Calculated properties

a single Fe adatom on Cu(100) / r2SCAN+rVV10 / adatom–Cu bond length (shortest) at the lowest-barrier diffusion transition state 2.33 Å / saddle-point height over the outermost atom of the clean surface, lowest-energy hopping path 1.84 Å / atoms-in-molecules (AIM) charge at the saddle point of the minimum-barrier hop 0.31 e / abs(μ_spin) on the adatom (Hirshfeld, easiest-hop saddle) 3.48 μB